a shorted capacitor of wurtzite Al0.67Sc0.33N (0001) between Ti-ended TiN(111) electrodes (12 cation planes thick, ordered alloy with zigzag chains of the rarer cation, rock-salt TiN strained to fit the film, abrupt single-domain model, at the interface that the polarization points away from) was studied in r²SCAN+rVV10 (remark: not checked against measurements; the electrode is strained by up to 5.6%), where its N_contacts/A for Sc(film)–Ti(electrode) equals 14.5 per nm², its shortest contact distance between film Sc and electrode Ti atoms equals 2.69 Å and its average Sc(film)–Ti(electrode) bond length equals 3.18 Å.